The As_Sn defect (site 2 of 2) in rhombohedral Sn₃Te₄ (space group #166) (1 in 12) was studied in r2SCAN meta-GGA (remark: doubtful: it includes the strain energy of another functional's geometry), where its substitutional energy equals 0.72 eV.
Within DFT (PBEsol), the As_Sb defect in tetragonal Ga₃Au₄Ba₂Sb (space group #115) (1 in 4) is found to have a substitutional energy of 0.11 eV.
Within HSE06 hybrid DFT, the Pd_In defect in 3R-InAgO₂ (1 in 7) (remark: doubtful: it includes the strain energy of another functional's geometry) is found to have a substitutional energy of 3.81 eV.
The P_N defect (site 1 of 4) in monoclinic AlScN₂ (space group #12) (1 in 16) was studied in MS-PBEl, where its substitutional energy equals 3.67 eV.
Within DFT (PBEsol), the Cu_Au defect in tetragonal InAuNi₂ (space group #123) (1 in 8) is found to have a substitutional energy of 0.29 eV.
Within DFT (PBEsol), the P_Se defect (site 2 of 3) in hexagonal GaMnLa₃Se₇ (space group #173) (1 in 28) (remark: not the ground state) is found to have a substitutional energy of 1.89 eV.
Ga substituting for Zn in SrAu3Zn2 (space group P6/mmm) (1 in 12) was studied in DFT (PBEsol), where its substitutional energy equals -0.08 eV.
The Y_Ba defect in monoclinic BaC₂ (space group #15) (1 in 8) was studied in r2SCAN meta-GGA, where its substitutional energy equals -0.39 eV.